Computed values

Crystal & Symmetry & Case & Functional & Result \\
\hline
platinum silver boride (Pt$_{2}$AgB) & R3m & (11$\bar{2}$0) surface plane, 9.1 Å slab & GGA-PBEsol & near-Fermi-level density of states (DOS, window half-width ≈ 0.2 eV) 0.304 states/eV per atom \\
LaPdBi2 & P4/nmm & - & r²SCAN & near-Fermi-level density of states (DOS, window half-width ≈ 0.2 eV) 0.625 states/eV per atom \\
Fe5Ir & Cmmm & (010) surface, 4.3 Å film & r²SCAN & near-Fermi-level density of states (DOS, window half-width ≈ 0.2 eV) 0.964 states/eV per atom; spin polarisation of the electronic states near the Fermi level -77.05 %; max. atomic spin moment m$_{s}$ 3.301 μ_B \\
AgAl$_{3}$ intermetallic & P4/nmm & - & HLE17 & near-Fermi-level density of states (DOS, window half-width ≈ 0.2 eV) 0.351 states/eV per atom \\